With SevenNet-l3i5 (machine-learned potential), we obtain for CsRbTeF₆ (No. 143) (biaxially strained by -1% in the (0001) plane) an energy relative to the unstrained structure of 0.434 meV/atom and an average in-plane normal stress (+ tensile, − compressive) of -0.344 GPa.

Calculations on CdZn₂STe₂ (No. 119) with HSE06 hybrid DFT yield an average volume per atom of 27.6 Å^3/atom.

With r2SCAN meta-GGA, we obtain for Cd₄GeS₅ (No. 139) (remark: doubtful: differences from other cells or methods may come from unequal k-meshes, smearings or other settings; without LO-TO splitting) a highest optical phonon frequency at Γ of 258 cm^-1.

Calculations on Hg₅S₄Te (No. 119) with Stillinger-Weber (force field) yield an average volume per atom of 26.6 Å^3/atom.

With r2SCAN meta-GGA, we obtain for Rh₂PtCu₃ (No. 38) (+4.5% [100]/[010] shear strain) an average nearest-neighbor distance ⟨d_NN⟩ of 2.573 angstrom, a minimum distance from Pt to its nearest neighbors of 2.620 angstrom and a longest Pt bond length in the first coordination shell of 2.740 angstrom.

With DFT (PBEsol), we obtain for Ca₂RhAgGa (No. 44) a N(E) within ~0.2 eV of E_F of 0.479 states/eV per atom, a G_H of 28.12 GPa, a Young's modulus E in the Hill approximation of 73.82 GPa, a Poisson's ratio (Voigt–Reuss–Hill average) of 0.313, a longitudinal sound velocity v_l (polycrystalline) of 4.298 km s⁻¹ and a v_t (polycrystal) of 2.244 km s⁻¹.

Calculations on Au2MgSiSe2Te2 (C2) (on the lattice of Au2CdSiSe2Te2) with DFT (PBEsol) (remark: without LO-TO splitting) yield a highest optical phonon frequency at Γ of 382 cm^-1.

With SevenNet-l3i5 (machine-learned potential), we obtain for Y₆Ge₂Te₃Se (No. 5) an average volume per atom of 27.5 Å^3/atom.